crystal & symmetry & system & functional & remark & substitution energy [eV] \\
\hline
Ca$_2$Cs$_2$PAs & P4mm & Na substitutional on Ca, 1 in 8 & DFT (PBEsol) & - & 2.16 \\
CrMoWC$_3$ & P$\bar{6}$ & Ti substitutional on Cr, 1 in 6 & optB86b-vdW & doubtful: it includes the strain energy of another functional's geometry & -0.34 \\